Computed values

Si vacancy close to the SiO₂/strained Si₀.₇₅Ge₀.₂₅(001) interface (in-plane lattice constant of Si), 0.6 Å into Si₀.₇₅Ge₀.₂₅ from interface 2, local environment 2 O + 2 Si | HSE06 (remark: one site in one model) | spin-only total magnetic moment of the supercell, charge state +1: 1 μ_B | minimum cross-vacancy O-Si distance, q = +1: 1.63 Å | largest Hirshfeld atomic magnetic moment, on Si, in charge state +1: 0.53 μ_B
Si dangling bond (backed by two N and one O) with Sb in place of the Si near the interface of SiO2 on Si3N4, 0.7 Å into the a-Si₃N₄ from interface 2 | HSE06 (remark: one site in one model) | spin-only total magnetic moment of the supercell, charge state -1: 1 μ_B | d_min of the Sb atom (bond to N, q = -1): 1.971 Å | q_IAO(Sb), charge state -1: 0.94 e | largest Hirshfeld atomic magnetic moment, on Sb, in charge state -1: 0.61 μ_B
an O vacancy near the interface of amorphous Al2O3 on amorphous InGaZnO4, 3.9 Å into the amorphous InGaZnO4 from interface 2, at a site bonded to 3 Ga + 1 Zn | HSE06 (remark: one site in one model) | spin-only total magnetic moment of the supercell, charge state 0: 0.00 μ_B | minimum cross-vacancy Ga-Zn distance, q = 0: 2.47 Å
interstitial H near the interface of Si3N4 on the polar faces of Al0.25Ga0.75N, 1.2 Å into the Al0.25Ga0.75N from interface 1, the metal face, (0001), of Al0.25Ga0.75N against Si3N4, bonded to 1 N at charge +1, bonded to 2 Al + 1 Ga at charge -1 | HSE06 (remark: one site in one model; the H stays a proton, with its electrons on the stack's own atoms) | spin-only total magnetic moment of the supercell, charge state 0: 1 μ_B | d_min of the H atom (bond to N, q = 0): 1.01 Å | q_IAO(H), charge state 0: 0.26 e | largest Hirshfeld atomic magnetic moment, on Ga, in charge state 0: 0.20 μ_B
an O vacancy near the interface of monoclinic ZrO2(001) on amorphous SiO2, 1.5 Å into the monoclinic ZrO2 from interface 1, at a site bonded to 3 Zr | HSE06 (remark: one site in one model) | spin-only total magnetic moment of the supercell, charge state 0: 0.00 μ_B | smallest Zr-Zr interatomic distance across the vacant site (charge state 0): 3.37 Å
substitutional Hf on the Se site in freestanding 1T-HfSe₂ monolayer | HSE06 (remark: the same atoms are lower as another defect; such sites, shapes and spins missed their lab check) | total magnetic moment (spin only) in charge state +2: 0.0 μ_B | total magnetic moment (spin only) in charge state +1: 1 μ_B | total magnetic moment (spin only) in charge state -1: 1 μ_B | total magnetic moment (spin only) in charge state -2: 0.0 μ_B
N vacancy close to the GaN(0001)/Al₂O₃ interface, 3.5 Å into the GaN from interface 2 (N-face (000-1) GaN against Al₂O₃), site bonded to 4 Ga | HSE06 (remark: one site in one model) | spin-only total magnetic moment of the supercell, charge state +1: 0.00 μ_B | smallest Ga-Ga interatomic distance across the vacant site (charge state +1): 3.08 Å
scandium adatom on free-standing monolayer hexagonal BN | HSE06 (remark: such sites, shapes and spins missed their lab check) | total magnetic moment (spin only) in charge state 0: 1 μ_B | d_min(Sc–N) in charge state 0: 4.10 Å | Bader charge of Sc for the defect in charge state 0: 0.06 e | total magnetic moment (spin only) in charge state -1: 2 μ_B | d_min(Sc–N) in charge state -1: 2.39 Å | Bader charge of Sc for the defect in charge state -1: -0.01 e
P on Si's site with added H near the interface of HfO2/SiO2 on Si0.75Ge0.25(001) strained to Si, 3.1 Å below interface 1 on the Si₀.₇₅Ge₀.₂₅ side, top SiO₂/Si₀.₇₅Ge₀.₂₅(001) interface | HSE06 (remark: one site in one model; the passivant doesn't stay bonded at the defect) | spin-only total magnetic moment of the supercell, charge state 0: 0.00 μ_B
H_S in free-standing monolayer GaS | HSE06 (remark: such sites, shapes and spins missed their lab check) | total magnetic moment (spin only) in charge state -1: 0.0 μ_B | d_min(H–Ga) in charge state -1: 1.56 Å | Bader charge of H for the defect in charge state -1: -0.40 e
substitutional Co on the Hf site in freestanding 1T-HfS₂ monolayer | HSE06 (remark: the spin is unsure; such sites, shapes and spins missed their lab check) | total magnetic moment (spin only) in charge state -1: 2 μ_B
missing O atom with H added, near the boundary of amorphous Al₂O₃ on amorphous InGaZn₄O₇, 0.4 Å into the a-Al₂O₃ from interface 2 | HSE06 (remark: one site in one model; the passivant doesn't stay bonded at the defect) | spin-only total magnetic moment of the supercell, charge state +3: 0.00 μ_B | d_min of the H atom (bond to O, q = +3): 0.968 Å | q_IAO(H), charge state +3: 0.39 e
O vacancy in the vicinity of the a-In₃GaZn₂O₈/a-HfO₂ interface, 1.7 Å deep in the a-In₃GaZn₂O₈ layer measured from interface 1, bonded to 1 Ga, 2 In and 1 Zn | HSE06 (remark: one site in one model) | spin-only total magnetic moment of the supercell, charge state 0: 0.00 μ_B | minimum cross-vacancy Ga-Zn distance, q = 0: 2.78 Å
platinum adatom on free-standing single-layer phosphorene | HSE06 (remark: such sites, shapes and spins missed their lab check) | total magnetic moment (spin only) in charge state 0: 0.0 μ_B | d_min(Pt–P) in charge state 0: 2.20 Å | vertical distance of Pt above the outermost atomic plane, charge 0: 1.12 Å | Bader charge of Pt for the defect in charge state 0: -0.33 e | total magnetic moment (spin only) in charge state -1: 1 μ_B | d_min(Pt–P) in charge state -1: 2.28 Å
O vacancy close to the GaN(0001)/HfO₂ interface, depth 2.5 Å in a-HfO₂ from interface 1 with the Ga face (0001) of GaN, site with 3 Hf neighbours | HSE06 (remark: one site in one model) | spin-only total magnetic moment of the supercell, charge state +2: 0.00 μ_B | smallest Hf-Hf interatomic distance across the vacant site (charge state +2): 3.67 Å
in-layer Si interstitial defect in free-standing ML 2H-WSe₂ | HSE06 (remark: the same atoms are lower as another defect; such sites, shapes and spins missed their lab check) | total magnetic moment (spin only) in charge state +1: 1 μ_B | d_min(Si–Se) in charge state +1: 2.29 Å | Bader charge of Si for the defect in charge state +1: 1.01 e | total magnetic moment (spin only) in charge state 0: 0.0 μ_B | d_min(Si–W) in charge state 0: 2.29 Å | Bader charge of Si for the defect in charge state 0: 1.86 e